Sr₂PoS [No. 123] by SG4 (remark: doubtful: it includes the strain energy of another functional's geometry) -> energy of mixing from SrPo and SrS in the Fm-3m structure 147.1 meV/atom